DFT results

r2SCAN+rVV10 gives the O6 P4 (11$\bar{1}$) surface (space group P2$_{1}$/m) a γ$_{surf}$ of 0.14 J m-2. r2SCAN meta-GGA predicts that SrRhGa6 (space group P4/mmm) has a ρ$_{calc}$ of 6.62 g cm⁻³, an energy above the convex hull of competing phases of 17 meV atom⁻¹, a cohesive energy of the solid of 3.53 eV per atom and an electronic DOS g(E$_{F}$) of 0.33 per eV per atom. r2SCAN meta-GGA predicts that Bi4 Ho3 Pd8 (space group Fm$\bar{3}$m) has a volume per atom of 20.2 Å^3/atom. DFT (PBEsol) predicts that Hf3 Si2 (space group P4/mbm) has a ρ$_{calc}$ of 11.19 g cm⁻³, an energy above the convex hull of competing phases of -23 meV atom⁻¹ and an electronic DOS g(E$_{F}$) of 0.70 per eV per atom. As measured, it has a density of 10.92 g/cm³ (U3Si2 type). r2SCAN+U predicts that Mo1 O6 Ta2 (space group P$\bar{3}$1m) has a formation energy per atom of -2.73 eV per atom. r2SCAN meta-GGA predicts that the (11-22) surface of ZrTi2 (space group P6/mmm) has a γ$_{surf}$ of 1.90 J m-2. r2SCAN meta-GGA predicts that the Cu2 O2 Sr1 (100) surface (space group I4$_{1}$/amd) has an ionization energy of 3.80 eV. r2SCAN+rVV10 predicts that C3 Sn1 Ti4 (space group P6$_{3}$/mmc) has a ρ$_{calc}$ of 5.80 g cm⁻³, an energy above the convex hull of competing phases of 1 meV atom⁻¹, a cohesive energy of the solid of 6.73 eV per atom and an electronic DOS g(E$_{F}$) of 0.32 per eV per atom. r2SCAN meta-GGA gives Ge3 Th2 (space group Immm) a formation energy per atom of -0.72 eV per atom. r2SCAN meta-GGA gives Mg1 N5 Ti4 (space group Immm) a magnetization M of 0.00 Bohr magnetons per atom. r2SCAN+rVV10 predicts that Y3Pd3InAl2 (space group Amm2) has a volume per atom of 20.3 Å^3/atom. a hydrogen-like model (on r2SCAN's band mass) predicts that an interstitial Na atom (Na$_{i}$) in Al1 Ga2 In1 O6 (space group C2/c) (remark: a hydrogen-like estimate) has a donor ionization energy ΔE$_{D}$ from the conduction band edge of 0.04 eV and a depth ΔE of the deepest defect level from the closer of E$_{c}$ and E$_{v}$ of 0.04 eV. HSE06 hybrid DFT gives MgGa2GeN4 (space group I-42m) a calculated smallest valence-to-conduction band separation at the same k-point of 3.45 eV and a calculated band-gap energy (incl. SOC) of 3.44 eV. r2SCAN meta-GGA predicts that Pu1 Ru2 Si2 (space group I4/mmm) has a maximum local magnetic moment of 4.84 μB, a μ$_{0M}$ of 0.00 T, an absolute spin polarisation at the Fermi level of 0.00 % and an energy by which FM order is favored over the best competing order of -5 meV per magnetic atom. r2SCAN+rVV10 predicts that the Ge2 S1 Te2 (021) surface (space group Cmc2$_{1}$) has a γ$_{surf}$ of 0.32 J m-2. r2SCAN meta-GGA gives L12 ScIr$_{3}$ a lowest formation energy of an A$_{B}$ + B$_{A}$ antisite defect pair of 1.49 eV. r2SCAN meta-GGA predicts that B2 Co1 Mn2 (space group P4/mbm) has a volume per atom of 9.1 Å^3/atom. r2SCAN meta-GGA gives As1 P3 Si2 Zn2 (space group C2) a calculated E$_{g}$ of 1.49 eV. HSE06 hybrid DFT predicts that Er1 P1 Se4 (space group P$\bar{1}$) (remark: 4f levels left out) has a calculated smallest valence-to-conduction band separation at the same k-point of 2.10 eV. r2SCAN meta-GGA gives In1 Ni2 Tb1 (space group Pmma) a ρ$_{calc}$ of 9.21 g cm⁻³, an energy above the convex hull of competing phases of -16 meV atom⁻¹ and an electronic DOS g(E$_{F}$) of 0.61 per eV per atom. RPBE gives the As1 Ir3 Se7 (11$\bar{2}$0) surface (space group R3) a H adsorption energy (RPBE) of -0.478 eV, an E$_{ads}$ of CO (RPBE) of -1.80 eV and a ΔE_H* − ΔE_CO* from RPBE of 1.32 eV. r2SCAN+rVV10 predicts that the wurtzite-kesterite Ag$_{2}$ZnSiS$_{4}$ (010) surface has an ionization energy of 6.13 eV. r2SCAN meta-GGA predicts that Co3 Ru1 (space group Fm$\bar{3}$m) has a volume per atom of 12.1 Å^3/atom. r2SCAN+rVV10 predicts that S2 Sb1 Y4 (space group Cmcm) has a compression modulus of 84 GPa.